* Ge (space group Fd-3m, cubic), in shear on (001) along [110], other stresses relaxed: r2SCAN d_min(Ge–Ge) at peak stress (neighbor pairs of the unstrained lattice) 2.39 Å, maximum Ge-Ge distance at maximum stress among pairs that are neighbors at zero strain 2.65 Å